Computed values

compound; space group; case; method; remark; result
ordered PtGe0.5Si0.5; Pmn21; -; SevenNet-l3i5 (machine-learned potential); -; volume 16.2 Å³ per atom
ordered In0.5Al0.5N; Pmn21; -; DFT (PBE); -; "density 5.391 g/cm³; mean distance to the nearest neighbour 1.962 Å; lattice constant a 3.323 Å; lattice constant b 5.899 Å; lattice constant c 5.337 Å; mean distance from In to its 4 nearest neighbours 2.161 Å"
GaAl2Sb3; Imm2; (100) facet, t_film = 4.4 Å; revPBE+D3; doubtful: it includes the strain energy of another functional's geometry; surface energy 0.64 J/m²
ScHO2; Cmc21; two-dimensional structure, 1-layer slab; HSE06 hybrid DFT; -; electron affinity 0.93 eV